First-principles data

Formula, Space group, System, Method, Remark, Smallest-magnitude ¹⁹F HFC tensor principal component [MHz], ¹⁹F principal hyperfine coupling constant (intermediate in magnitude) [MHz], Principal value of A(¹⁹F) with the largest magnitude [MHz], Core-polarization contribution to the isotropic ¹⁹F hyperfine constant [MHz]
ZrSiO4, I41/amd, "F on O's site next to P on Si's site, charge +1, spin 1/2, about Cs symmetry, nucleus: F with 2 Zr at 2.09 to 2.23 Å and 1 O at 2.40 Å, part of the defect, 2.65 Å from the atom with the most spin", HSE, this charge is never the stable one; in a test radical the isotropic part was over 25% off the all-electron value, -2.35, -2.60, 4.38, -0.31
4H-carborundum, P63mc, "complex formed by a F atom occupying a C lattice site and a vanadium atom occupying a Si lattice site, 4H polytype, charge -1, spin 3/2, on the hexagonal site of Si and the quasi-cubic site of C, about Cs symmetry, nucleus: F with 1 Si at 1.62 Å and 1 V at 1.97 Å, part of the defect, 1.97 Å from the atom with the most spin", HSE, in a test radical the isotropic part was over 25% off the all-electron value, -7.54, -14.1, 53.0, -13.7
wurtzite gallium mononitride, -, "complex formed by a F atom occupying a N lattice site and a Fe atom occupying a Ga lattice site, charge +1, spin 2, about Cs symmetry, nucleus: F with 3 Ga at 2.09 to 2.14 Å, part of the defect, 2.68 Å from the atom with the most spin", HSE, in a test radical the isotropic part was over 25% off the all-electron value, -22.2, -28.4, -28.7, -0.61
HfO2, Pca21, "F on O's site next to Ti on Hf's site, charge +2, spin 1/2, on the O site with 3 Hf at a mean 2.10 Å, about C1 symmetry, nucleus: F with 2 Hf at 2.10 to 2.22 Å and 1 Ti at 2.47 Å, part of the defect, 2.77 Å from the atom with the most spin", HSE, the electron may be partly the host's own; in a test radical the isotropic part was over 25% off the all-electron value, -6.40, -10.0, -11.3, 0.66
sapphire (aluminum(III) oxide), -, "complex formed by a F atom occupying an O lattice site and a Zr atom occupying an Al lattice site, charge -1, spin 1/2, about C1 symmetry, nucleus: F with 1 Al at 1.73 Å and 1 Zr at 2.11 Å, part of the defect, 2.11 Å from the atom with the most spin", HSE, in a test radical the isotropic part was over 25% off the all-electron value, 2.64, -17.3, 170, -36.6
HfSiO4 (hafnium(IV) silicate), I41/amd, "complex formed by a F atom occupying an O lattice site and a N atom occupying an O lattice site, charge -1, spin 1/2, about Cs symmetry, nucleus: F with 2 Hf at 2.04 to 2.29 Å, part of the defect, 2.57 Å from the atom with the most spin", HSE, this charge is never the stable one; in a test radical the isotropic part was over 25% off the all-electron value, -1.89, -4.57, -5.40, 0.06
hexagonal La2O3, P-3m1, "F on O's site next to a vacancy of O, charge -3, spin 1, on the O site with 6 La at a mean 2.73 Å and the O site with 4 La at a mean 2.39 Å, about C1 symmetry, nucleus: F with 6 La at 2.64 to 2.95 Å and 1 O at 2.98 Å, part of the defect, 2.91 Å from the atom with the most spin", HSE, the ground state is unsure; in a test radical the isotropic part was over 25% off the all-electron value, 32.2, 36.3, 48.7, -2.95